Within ωB97X-D3(BJ), gaseous MoF6⁺ (doublet, cation of: molybdenum hexafluoride) is found to have a zero point energy (ZPE) of 0.383 eV, a harmonic wavenumber of the lowest-frequency vibration of 86 cm⁻¹ and a highest ν_harm of 871 cm⁻¹.